First-principles data

PET-OMat-S (machine-learned potential) predicts that Ti4Ru5Ga in P4/mmm has a shear modulus (Hill average) of 102.3 GPa, a Young's modulus (Hill average) of 262.7 GPa, an elastic constant C11 of 378.5 GPa, an elastic constant C12 of 117.9 GPa, an elastic constant C13 of 114.3 GPa and an elastic constant C33 of 374.6 GPa.
HSE06 predicts that a neutral V_Nb center (site 5 of 5) in TaNb14Sb in P4/mmm (32-atom cell, chemical potentials of the pure elements) (remark: doubtful: it includes the strain energy of another functional's geometry) has a formation energy of 2.94 eV.
OFR2 predicts that a neutral In_Sc center in ScInN2 in P-4m2 (32-atom cell, chemical potentials of the pure elements) (remark: doubtful: it includes the strain energy of another functional's geometry) has a formation energy of 3.36 eV.
r2SCAN predicts that a neutral V_Ga center in AgGaTe2 (silver gallium telluride) in R3m (28-site supercell) has a density of states within about 0.4 eV of the Fermi level of 0.338 states/eV per atom.
HSE03 gives a Sn_Bi center in Sc4BiAs2 in P21/m (1 of 4 replaced) a density of states within about 0.4 eV of the Fermi level of 0.482 states/eV per atom.
PBEsol predicts that RbSrSb in P4/nmm has a mean electron effective mass of 0.21 electron masses.
LDA predicts that a (3 1 1)-oriented surface of L12 TaIr3 (film 7.0 angstroms in thickness) has a density of states within about 0.2 eV of the Fermi level of 0.938 states/eV per atom.
r2SCAN gives the (101) surface of Ca5Pd4Ag in P4/mmm (3.4 Å film) a work function of 3.05 eV.
r²SCAN+rVV10 predicts that TaPt3Se8 in P-3m1 has a density of states within about 0.4 eV of the Fermi level of 0.221 states/eV per atom.
MEAM (force field) predicts that Co7Ni in Fm-3m has a shear modulus (Hill average) of 92.77 GPa, a Young's modulus (Hill average) of 242.6 GPa, an elastic constant C11 of 308.6 GPa, an elastic constant C12 of 161.0 GPa, an elastic constant C44 of 108.1 GPa and a highest zone-centre vibration of the computed cell of 275.7 cm⁻¹.
r2SCAN gives a Cl_Se center (site 2 of 4) in a sheet of Hf2ZrTiSe8 (1 of 16 replaced) a lattice constant a of 6.453 Å, a lattice constant b of 7.436 Å, a height between the outermost atoms of 3.193 Å, a mean distance from the doped site to its 3 nearest neighbours of 2.694 Å and a change in area per atom of -0.562 %.
SevenNet-0 (machine-learned potential) gives a Sb_Sn center in Ti3Sn in Pm-3m (1 of 8 replaced) a substitution energy of -0.32 eV.
PBEsol0 gives In5AlN6 in P3m1 a theoretical widest gap near the Fermi level of 1.479 eV and a theoretical gap between filled and empty levels of 1.479 eV.
r2SCAN gives HfPd3Al2 in P-3m1 a volume of 15.6 Å³ per atom.
r2SCAN gives Pd6Au4MgAl in Amm2 a density of states within about 0.4 eV of the Fermi level of 0.304 states/eV per atom and an energy of mixing from Pd3Au2Al and Pd3Au2Mg in the Cmmm structure of -3.966 meV/atom.
rVV10 predicts that Bi substituting for Pt in TiPtTe4 in P-3m1 (1 in 4) has a density of states within about 0.4 eV of the Fermi level of 0.612 states/eV per atom.